With r²SCAN, we obtain for an O atom (bonded to 1 In and 2 Ga at 1.81 to 2.22 Å) in reduced-density amorphous InGaZnO4 (ρ = 4.75 g cm⁻³) (quenched sample no. 2, free of defects) (remark: such values missed their lab check; a learned potential made the glass) a ¹⁷O quadrupolar coupling constant C_Q of 5.42 MHz and an electric field gradient asymmetry parameter of 0.56.